r2SCAN predicts that Na diffusing by the vacancy mechanism in HfC (hafnium(IV) carbide) (space group #225) (substituting for Hf, as a complex with a vacant Hf site) (remark: not checked against measurements; a lower path may be missing; activation energies built on it missed their lab check) has an Em (3D) of 5.19 eV and a highest saddle-point energy for solute jumps, relative to the most stable solute–vacancy pair of 3.84 eV.
HSE06 ΔSCF on r²SCAN+rVV10 geometries gives a Zn atom (in C2H5Zn; bonded to C, and to 2 O of the surface) of the adsorbed product of the step O-H* + ZnEt2 → O-ZnEt* + C2H6 on rutile SnO2(110) hydroxylated to 4.7 terminal OH and 4.7 bridging OH per nm² (adsorbed at a surface density of 0.78 × 10¹⁴ per cm²) (remark: not checked against measurements; the product may have lower forms) a Zn 2p3/2 XPS shift relative to Zn bonded to 2 C in diethylzinc vapor of -1.12 eV.
TASK gives an In vacancy near the pseudomorphic In0.5Ga0.5As/InP(001) interface (distance from interface 1 into InP = 3.7 Å, 4 bonds to P) (remark: one site in one model; shallow levels aren't counted; the defect moves or rebonds away from this site) a preferred charge state in the p-type limit (Fermi level at the In0.5Ga0.5As VBM) of 1 e and an equilibrium charge state with EF at the conduction band edge of In0.5Ga0.5As of -3 e.
transition-state theory on r²SCAN+rVV10 gives the etch step (*Si)SiI3 + HF(g) → *SiH + SiI3F(g) (HF breaking the last Si-Si back bond) on Si(111), with one H on each top Si atom (1.15 nm² cell) (remark: this method missed its lab check on barriers; a lower path may exist) a log10 of the elementary-step rate per free surface site in s⁻¹ from the gas at p = 1 Torr and T = 25 °C of -24.6, a log10 of the elementary-step rate per free surface site in s⁻¹ from the gas at p = 1 Torr and T = 250 °C of -12.8, a log10 of the elementary-step rate per free surface site in s⁻¹ from the gas at p = 1 Torr and T = 600 °C of -6.4, a log10 of the rate constant in s⁻¹ for passage from the adsorbed state through the TS at 25 °C of -19.4 and a log10 of the rate constant in s⁻¹ for passage from the adsorbed state through the TS at 250 °C of -6.2.
ωB97M-V//ωB97X-D3(BJ) predicts that gaseous Fe(CO)2(NCMe) (name: (acetonitrile)dicarbonyliron) (remark: not checked against measurements; spin-contaminated) has an electron affinity E(optimized neutral) − E(optimized anion) of 1.47 eV.
RPBE ΔSCF on r²SCAN+rVV10 geometries gives a C atom (bonded to 3 H and N; C-N 1.45 Å; one of 2 alike) of intact adsorbed Ti(NMe2)4 on clean NiAl(110) (adsorbed at a surface density of 1.08 × 10¹⁴ per cm²) (remark: not checked against measurements; the hole is probably overscreened in this small cell; a charge-transfer final state, so the main line may lie higher) a core-level C 1s binding-energy shift (relative to C bonded to 3 H and N in gaseous Ti(NMe2)4, a mean over 8 such atoms, after adding the adsorbate-free surface's work function) of 0.24 eV.
LAK on r²SCAN geometries gives an O atom (bonded to 3 Ga; 3.64 Å from the defect) at interstitial H (charge -1; as a hydroxyl; nearest metals Zn at 2.4 Å, Zn at 2.5 Å, Ga at 2.6 Å, Zn at 2.7 Å and Ga at 3.2 Å) in amorphous Ga-Zn-O with Ga:Zn = 1:2 (remark: such values missed their lab check; a learned potential made the glass; the structure isn't a minimum in HSE06; metals trap two of the electrons, and in HSE06 such forms are almost never as stable as charge +1; includes a lasting rearrangement of the glass) a NQCC C_Q for ¹⁷O of 5.10 MHz.
LAK on r²SCAN geometries gives an O atom (bonded to 3 In and 1 Zn; 2.71 Å from the defect) at an O vacancy holding one H (charge -1; as H on metal; the missing O was bonded to 2 In and 2 Zn; nearest metals Zn at 2.1 Å, Zn at 2.2 Å, In at 2.5 Å, In at 2.5 Å and In at 3.2 Å) in amorphous In-Zn-O with In:Zn = 2:1 (remark: such values missed their lab check; a learned potential made the glass; the structure isn't a minimum in HSE06; it may ionize in a larger cell; metals trap two of the electrons, and in HSE06 such forms are almost never as stable as charge +1; includes a lasting rearrangement of the glass) a NQCC C_Q for ¹⁷O of -1.72 MHz.